{"compound": "Na2HgO2", "space_group": "I4/mmm", "method": "r2SCAN meta-GGA", "mass density [g/cc]": 6.06, "energy of cohesion [eV/atom]": 2.87}